First-principles data

Compound  Space group  Theory  Mean distance from the Mo site to its 8 nearest neighbours [Å]
Mo4SeTe7  Pm  PBE+D3(BJ)  2.764